Compound, Space group, Functional, Remark, ΔE_f [eV atom⁻¹], expt.
rhombohedral BiAlO3, "R3c, #161", rSCAN, doubtful: it includes the strain energy of another functional's geometry, -2.36, -
Mn3Fe3Ga2, "Amm2, #38", LDA, doubtful: it includes the strain energy of another functional's geometry, -0.06, -
Fe2CoPd, "P4/mmm, #123", PET-OMat-S (machine-learned potential), -, 0.03, -
YGa2AlO6, "R3, #146", SevenNet-l3i5 (machine-learned potential), -, -2.48, -
LiIn, "R-3m, #166", r2SCAN, -, -0.23, -
Fe3Co2Ni, "Cmmm, #65", r2SCAN, doubtful: it includes the strain energy of another functional's geometry, -0.13, -
Cd2Sn2S3Te, "P3m1, #156", PBEsol, -, -0.36, -
Ag3In4, I4/mmm, PET-OMat-S (machine-learned potential), -, 0.01, -
In6AlP4As3, "R3m, #160", MACE-MPA-0 (machine-learned potential), -, -0.27, -
rock-salt YN, -, r2SCAN, -, -2.03, "formation enthalpy = -71.5 kcal/mol (fcc, 298 K)"
Ti2NiSi6, "Immm, #71", r2SCAN, doubtful: it includes the strain energy of another functional's geometry, -0.27, -
ordered Ca0.5Ba0.5O2, "P21/c, #14", PBEsol+D3, doubtful: it includes the strain energy of another functional's geometry, -2.13, -